Computed values

trigonal NaBaAsF6 (P312, No. 149); r2SCAN meta-GGA; nearest neighbours (As–F): 2.06 Å; nearest neighbours (Na–F): 2.27 Å; nearest neighbours (Ba–F): 2.62 Å
LaMn2CmO6 (Pmc21); r²SCAN+U; nearest neighbours (Mn–O): 1.91 Å; nearest neighbours (Cm–O): 2.35 Å; nearest neighbours (La–O): 2.40 Å
orthorhombic CdTe (Pbca, No. 61); r²SCAN+rVV10; nearest neighbours (Cd–Te): 2.79 Å
monoclinic Y4FeAu (C2/c, No. 15); r2SCAN meta-GGA; nearest neighbours (Y–Fe): 2.85 Å; nearest neighbours (Y–Au): 3.00 Å
Pt3Ga2Bi (Cmcm); r2SCAN meta-GGA; nearest neighbours (Pt–Ga): 2.54 Å; nearest neighbours (Pt–Bi): 2.74 Å
trigonal BaCd2F6 (P-31m, No. 162); r2SCAN meta-GGA; nearest neighbours (Cd–F): 2.23 Å; nearest neighbours (Ba–F): 2.62 Å
Sr2EuMoO6 (P21/c); r2SCAN meta-GGA; nearest neighbours (Mo–O): 1.94 Å; nearest neighbours (Eu–O): 2.34 Å; nearest neighbours (Sr–O): 2.50 Å
orthorhombic Ca5Ir (Pnma, No. 62); r2SCAN meta-GGA; nearest neighbours (Ca–Ir): 2.83 Å
tetragonal MgFeRh2C (P4/mmm, No. 123); r2SCAN meta-GGA; nearest neighbours (Fe–C): 1.92 Å; nearest neighbours (Rh–C): 2.03 Å; nearest neighbours (Mg–Rh): 2.80 Å
orthorhombic AuScOSe (P222_1, No. 17); r2SCAN meta-GGA; nearest neighbours (Sc–O): 2.12 Å; nearest neighbours (Au–Se): 2.38 Å
Y5Sn3P (P63/mcm); r2SCAN meta-GGA; nearest neighbours (Y–P): 2.75 Å; nearest neighbours (Y–Sn): 3.16 Å
monoclinic K2AgMnBr6 (P2_1/c, No. 14); r²SCAN+U+rVV10; nearest neighbours (Mn–Br): 2.59 Å; nearest neighbours (Ag–Br): 2.70 Å; nearest neighbours (K–Br): 3.27 Å
tetragonal Zr5Ga2Sn (I4/mcm, No. 140); r2SCAN meta-GGA; nearest neighbours (Ga–Ga): 2.69 Å; nearest neighbours (Zr–Ga): 2.81 Å; nearest neighbours (Zr–Sn): 3.03 Å
NaLiGeBr4 (Imma); r²SCAN+rVV10; nearest neighbours (Li–Br): 2.49 Å; nearest neighbours (Ge–Br): 2.79 Å; nearest neighbours (Na–Br): 2.86 Å
cubic YScIrZn (F-43m, No. 216); r2SCAN meta-GGA; nearest neighbours (Sc–Ir): 2.92 Å; nearest neighbours (Y–Ir): 2.92 Å; nearest neighbours (Y–Zn): 2.92 Å
monoclinic C17H17ClN2O2 (Pc, No. 7); r²SCAN+rVV10; nearest neighbours (H–O): 1.02 Å; nearest neighbours (C–H): 1.08 Å; nearest neighbours (C–N): 1.29 Å; nearest neighbours (C–O): 1.34 Å; nearest neighbours (C–C): 1.38 Å; nearest neighbours (O–N): 1.39 Å
trigonal NaSrYBr6 (P-31c, No. 163); r²SCAN+rVV10; nearest neighbours (Y–Br): 2.80 Å; nearest neighbours (Na–Br): 2.99 Å; nearest neighbours (Sr–Br): 3.03 Å
monoclinic Y2W2C3 (C2/m, No. 12); r2SCAN meta-GGA; nearest neighbours (W–C): 2.03 Å; nearest neighbours (Y–C): 2.43 Å
orthorhombic LaNi4Zn (Cmmm, No. 65); r2SCAN meta-GGA; nearest neighbours (Ni–Ni): 2.45 Å; nearest neighbours (Ni–Zn): 2.49 Å; nearest neighbours (La–Ni): 2.78 Å
hexagonal YPtCu (P-6m2, No. 187); r2SCAN meta-GGA; nearest neighbours (Pt–Cu): 2.48 Å; nearest neighbours (Y–Pt): 3.07 Å
monoclinic NaTlAgCl3 (P2_1/m, No. 11); r²SCAN+rVV10; nearest neighbours (Ag–Cl): 2.54 Å; nearest neighbours (Na–Cl): 2.72 Å; nearest neighbours (Tl–Cl): 3.04 Å
rhombohedral CaSnSe2 (R-3m, No. 166); r²SCAN+rVV10; nearest neighbours (Ca–Se): 2.96 Å; nearest neighbours (Sn–Se): 3.02 Å
monoclinic Ga2TeSeS (Cc, No. 9); r²SCAN+rVV10; nearest neighbours (Ga–S): 2.22 Å; nearest neighbours (Ga–Se): 2.44 Å; nearest neighbours (Ga–Te): 2.62 Å
tetragonal Y2MgRh4P3 (P-4m2, No. 115); r2SCAN meta-GGA; nearest neighbours (Rh–P): 2.26 Å; nearest neighbours (Mg–Rh): 2.58 Å; nearest neighbours (Y–Rh): 2.99 Å
tetragonal Li4AgGaAl2 (P-4m2, No. 115); r2SCAN meta-GGA; nearest neighbours (Li–Ga): 2.69 Å; nearest neighbours (Li–Li): 2.69 Å; nearest neighbours (Ag–Al): 2.70 Å; nearest neighbours (Li–Al): 2.70 Å
Na2CaVCl6 (R3); r²SCAN+U; nearest neighbours (V–Cl): 2.53 Å; nearest neighbours (Ca–Cl): 2.70 Å; nearest neighbours (Na–Cl): 2.72 Å
Mn4Ni15Ga (P4/mmm); r2SCAN meta-GGA; nearest neighbours (Ni–Ga): 2.49 Å; nearest neighbours (Ni–Ni): 2.49 Å; nearest neighbours (Mn–Ni): 2.51 Å
trigonal Cs3Na2LaF9 (P-3m1, No. 164); r2SCAN meta-GGA; nearest neighbours (Na–F): 2.25 Å; nearest neighbours (La–F): 2.31 Å; nearest neighbours (Cs–F): 3.11 Å
monoclinic Na3AcSc2Te6 (C2/m, No. 12); r²SCAN+rVV10; nearest neighbours (Sc–Te): 2.96 Å; nearest neighbours (Na–Te): 3.07 Å; nearest neighbours (Ac–Te): 3.26 Å
trigonal CsTlTiF6 (P312, No. 149); r2SCAN meta-GGA; nearest neighbours (Ti–F): 1.88 Å; nearest neighbours (Tl–F): 2.73 Å; nearest neighbours (Cs–F): 3.04 Å
Ba4Sr3Zn (P4/mmm); r2SCAN meta-GGA; nearest neighbours (Ba–Zn): 3.53 Å; nearest neighbours (Ba–Ba): 3.82 Å; nearest neighbours (Sr–Sr): 4.20 Å
monoclinic Na5NpO4 (C2/m, No. 12); r2SCAN meta-GGA; nearest neighbours (Np–O): 2.17 Å; nearest neighbours (Na–O): 2.31 Å